At the r²SCAN+rVV10 level, Ba7BiSb2O2 [I4/mmm] shows a width of hyperbolic range of 0.00 eV and a mean interband ε2 from 800 to 2500 nm of 3.2.
At the DFT (r2SCAN) level, Ca4Pt2Zn3 [C2/m, #12] shows a width of hyperbolic range of 0.00 eV and a mean interband ε2 from 800 to 2500 nm of 35.